InP in P63/mmc by r2SCAN → D(E) averaged from about 0.2 eV below to about 0.2 eV above EF 0.307 states/eV per atom, Fermi velocity averaged over the Fermi surface 6.371 10⁵ m/s, energy relative to zinc blende 343.1 meV per atom
In2P3Sb in P-6m2, with the lattice vectors of SbIn2As3 by PBE+D3 (remark: doubtful) → D(E) averaged from about 0.2 eV below to about 0.2 eV above EF 0.476 states/eV per atom
AgCuAl in Imm2, at 6 GPa by PBEsol → D(E) averaged from about 0.2 eV below to about 0.2 eV above EF 0.217 states/eV per atom, Fermi velocity averaged over the Fermi surface 11.08 10⁵ m/s
TiTaC2 in P4/mmm, +1% uniaxial strain along [100] by r2SCAN → D(E) averaged from about 0.2 eV below to about 0.2 eV above EF 0.284 states/eV per atom, Fermi velocity averaged over the Fermi surface 7.238 10⁵ m/s, E(ε) − E(0) 1.790 meV per atom, tension-positive uniaxial stress 5.210 GPa
B2 AlRh in Pm-3m, with the lattice vectors of FeRh by PBE (remark: doubtful) → D(E) averaged from about 0.2 eV below to about 0.2 eV above EF 0.283 states/eV per atom
C4NbTa2V in Pmm2, uniaxial strain ∥ [100]: -2.25%, transverse dimensions constant by LDA (remark: doubtful: the average over energy may be far from the value at the Fermi level itself, and can even change the other way) → D(E) averaged from about 0.2 eV below to about 0.2 eV above EF 0.384 states/eV per atom
AlGaIn3N2Sb3 in Cm by r2SCAN → D(E) averaged from about 0.2 eV below to about 0.2 eV above EF 0.157 states/eV per atom
MoS4Ta in P-6m2, (0001) biaxial strain, ε = +2% by optB88-vdW → D(E) averaged from about 0.2 eV below to about 0.2 eV above EF 0.410 states/eV per atom
rock salt InN, +2.4% biaxial strain in (001), no Poisson relaxation by LDA+SOC (remark: doubtful) → D(E) averaged from about 0.2 eV below to about 0.2 eV above EF 0.034 states/eV per atom
Bi4Cl3P3 in C2/m, (001) biaxial strain, ε = -2.25% by PBE+D3(BJ) → D(E) averaged from about 0.2 eV below to about 0.2 eV above EF 0.319 states/eV per atom, E(ε) − E(0) 4.720 meV per atom, mean biaxial stress (tension positive) -1.196 GPa
CuW in R-3m by LDA (VWN) → D(E) averaged from about 0.2 eV below to about 0.2 eV above EF 0.616 states/eV per atom, Fermi velocity averaged over the Fermi surface 5.694 10⁵ m/s
HfN3Zr2 in Immm by revTPSS → D(E) averaged from about 0.2 eV below to about 0.2 eV above EF 0.321 states/eV per atom
MoP in P-6m2 by PBE → D(E) averaged from about 0.2 eV below to about 0.2 eV above EF 0.406 states/eV per atom, Fermi velocity averaged over the Fermi surface 6.007 10⁵ m/s
CuFeY in Imma, (001) biaxial strain, ε = +2% by PBE → D(E) averaged from about 0.2 eV below to about 0.2 eV above EF 1.270 states/eV per atom, DOS spin polarization near EF -52.89 %, max. atomic spin moment ms 1.890 μ_B, E(ε) − E(0) 4.585 meV per atom, mean biaxial stress (tension positive) 1.954 GPa
Na2O6OsTa in R-3 by PBEsol → D(E) averaged from about 0.2 eV below to about 0.2 eV above EF 0.426 states/eV per atom
cubic Laves phase CaIr2 by PBEsol → D(E) averaged from about 0.2 eV below to about 0.2 eV above EF 0.975 states/eV per atom
BaFe2PSb in I4mm by PBE → D(E) averaged from about 0.2 eV below to about 0.2 eV above EF 0.693 states/eV per atom
BCMo4P2 in P-3m1 by r2SCAN → D(E) averaged from about 0.2 eV below to about 0.2 eV above EF 0.626 states/eV per atom
Ge3C in P3m1, +1.6% biaxial strain in the (0001) plane, other dimensions held by PBE → D(E) averaged from about 0.2 eV below to about 0.2 eV above EF 0.177 states/eV per atom, E(ε) − E(0) 5.111 meV per atom, mean biaxial stress (tension positive) 2.931 GPa
Sn4C3Ge in P3m1, +1.5% uniaxial strain along [0001], other dimensions held by rev-vdW-DF2 → D(E) averaged from about 0.2 eV below to about 0.2 eV above EF 0.264 states/eV per atom
Al2CoNi in Cmcm, (001) biaxial strain, ε = +1% by PBE → D(E) averaged from about 0.2 eV below to about 0.2 eV above EF 0.667 states/eV per atom, DOS spin polarization near EF -14.25 %, max. atomic spin moment ms 0.371 μ_B, E(ε) − E(0) 2.290 meV per atom, mean biaxial stress (tension positive) 3.176 GPa
VSe2 in P-3m1 by PBE+D3(BJ) (remark: not the ground state) → D(E) averaged from about 0.2 eV below to about 0.2 eV above EF 0.630 states/eV per atom, Fermi velocity averaged over the Fermi surface 3.383 10⁵ m/s, DOS spin polarization near EF -0.61 %, max. atomic spin moment ms 0.516 μ_B
NbS6WZr, ultrathin sheet by PBE → D(E) averaged from about 0.2 eV below to about 0.2 eV above EF 0.474 states/eV per atom
InLuPd in P-62m, (0001) biaxial strain, ε = +1% by r2SCAN → D(E) averaged from about 0.2 eV below to about 0.2 eV above EF 0.596 states/eV per atom, mean biaxial stress (tension positive) 1.439 GPa